Simulation summary

| crystal | symmetry | functional | V/N [A^3/atom] |
|---|---|---|---|
| Ga2 Ge1 Sn1 Sr3 | Imm2, no. 44 | MS-PBEl | 29.9 |